DFT results

crystal	symmetry	functional	result
Au2NiAl	P4/mmm	r2SCAN	Al quadrupolar coupling magnitude 2.38 MHz; Al NQR frequency ν_NQR (highest line) 0.713 MHz
ZnCoFe4O8	R3m	r²SCAN+U	Co quadrupolar coupling magnitude 2.03 MHz; Co NQR frequency ν_NQR (highest line) 0.435 MHz
CaVSeO6	P-31c	r2SCAN	O quadrupolar coupling magnitude 7.75 MHz; O NQR frequency ν_NQR (highest line) 2.27 MHz
Hf6NiAs2	P-62m	r2SCAN	As quadrupolar coupling magnitude 15.9 MHz; As NQR frequency ν_NQR (highest line) 7.95 MHz
CuHfSn2S5	Cmc21	r2SCAN	Hf quadrupolar coupling magnitude 349 MHz; Hf NQR frequency ν_NQR (highest line) 74.7 MHz
CsCoPuCl6	C2	r²SCAN+U	Co quadrupolar coupling magnitude 79.8 MHz; Co NQR frequency ν_NQR (highest line) 17.1 MHz
rubidium metaborate	R-3c	r2SCAN	B quadrupolar coupling magnitude 2.40 MHz; B NQR frequency ν_NQR (highest line) 1.31 MHz
CaPt2Al	P63/mmc	r2SCAN	Al quadrupolar coupling magnitude 12.1 MHz; Al NQR frequency ν_NQR (highest line) 3.62 MHz
LaRuIrB2	I-4m2	r2SCAN	Ru quadrupolar coupling magnitude 165 MHz; Ru NQR frequency ν_NQR (highest line) 49.4 MHz; electric field gradient V_zz at B 1.27 ×10²¹ V/m²; quadrupole asymmetry parameter for boron 0.04; B quadrupolar coupling magnitude 1.25 MHz; B NQR frequency ν_NQR (highest line) 0.625 MHz
Nb2VW2Mo4	C2/m	r2SCAN	V quadrupolar coupling magnitude 0.680 MHz; V NQR frequency ν_NQR (highest line) 0.135 MHz; electric field gradient V_zz at W -2.43 ×10²¹ V/m²; quadrupole asymmetry parameter for tungsten 0.15
Y6SbAs2P3	C2/m	r2SCAN	As quadrupolar coupling magnitude 4.27 MHz; As NQR frequency ν_NQR (highest line) 2.13 MHz
CuCoBr4	I-4	r²SCAN+U+rVV10	Co quadrupolar coupling magnitude 36.7 MHz; Co NQR frequency ν_NQR (highest line) 7.86 MHz; electric field gradient V_zz at Br -24.2 ×10²¹ V/m²; quadrupole asymmetry parameter for bromine 0.90; Br quadrupolar coupling magnitude 181 MHz; Br NQR frequency ν_NQR (highest line) 102 MHz